Formula; Space group; Theory; Remark; Formation energy [eV per atom]; observed
Sc3Ga5BAl3N12; P31m; PET-OMat-S (machine-learned potential); -; -0.97; -
millerite (NiS); -; LDA; -; -0.59; formation enthalpy = -82 kJ/mol (millerite, 298.15 K)
Cd5Pt5Sr2; Amm2, orthorhombic; PBEsol; -; -0.47; -
C5Si3; P-43m, cubic; PET-OMat-S (machine-learned potential); -; 0.15; -
Cu2Ni; Fm-3m, cubic; LDA; -; 0.50; -
AsGa3PSb; P3m1, trigonal; LDA; doubtful: it includes the strain energy of another functional's geometry; -0.21; -
Ti2CN; P4/mmm; PBE; -; -1.34; -
Ge3O4Zn; Cmmm, orthorhombic; MACE-MPA-0 (machine-learned potential); -; -0.90; -